PBEsol predicts that FeCo3B4 (Cm) has an electronic density of states near the Fermi level (within about 0.2 eV) of 0.472 states/eV per atom, a spin polarisation near the Fermi level of -12.63 % and a largest local magnetic moment (spin contribution) of 0.509 μB.
PBE gives a 2D sheet of Hf1 S1 Se1 (using the MoSSe cell parameters) an electronic density of states near the Fermi level (within about 0.2 eV) of 0.439 states/eV per atom.
LDA predicts that C2 Si2 Sn1 Ti1 (#156) has an electronic density of states near the Fermi level (within about 0.2 eV) of 0.484 states/eV per atom, a largest local magnetic moment (spin contribution) of 0.001 μB and a spin polarisation near the Fermi level of 16.24 %.
LDA gives Ta2NbSi6 (C222) (-1.5% biaxial strain in the (001) plane) an electronic density of states near the Fermi level (within about 0.2 eV) of 0.384 states/eV per atom.
PBEsol gives Na1 Pb1 Si1 (#194) (using the InPbSi cell parameters) (remark: doubtful) an electronic density of states near the Fermi level (within about 0.2 eV) of 0.457 states/eV per atom.
PBE predicts that Pd5 Si1 Sn1 (#160) (P = 4 GPa) has an electronic density of states near the Fermi level (within about 0.2 eV) of 0.343 states/eV per atom.
In the lab, Mo (Im-3m) shows a shear modulus of 121 GPa (bcc), a Young's modulus of 324 GPa (wire), a C11 of 460 GPa (single crystal, 293 K, ultrasonic) and a C12 of 176 GPa (bcc). PBEsol gives body-centered cubic molybdenum an electronic density of states near the Fermi level (within about 0.2 eV) of 0.615 states/eV per atom, an average Fermi velocity of 8.058 10⁵ m/s, a Hill shear modulus of 126.4 GPa, an E_VRH of 329.8 GPa, an elastic constant C11 of 496.6 GPa and an elastic constant C12 of 173.6 GPa.
WC predicts that Cs2CuAsBr6 (P4/mmm) (remark: doubtful) has an electronic density of states near the Fermi level (within about 0.2 eV) of 0.181 states/eV per atom.